Formula & Space group & Case & Functional & ΔE$_f$ [eV/atom] \\
\hline
Sr8Rh16B16O & C2 & no spin & r2SCAN & -0.68 \\